Computed values

We ran r²SCAN on Ca2Rh4InSb3 (P-4m2) and found that its elastic constant (C11) is 137 GPa, its elastic constant (C12) is 79.3 GPa, its elastic constant (C13) is 100 GPa, its elastic constant (C33) is 167 GPa, its elastic constant (C44) is 33.0 GPa and its elastic constant (C66) is 38.2 GPa. When TlCuMnBr6 (P312) is calculated with r²SCAN+U+rVV10, the magnetic moment is 0.6 μB per atom.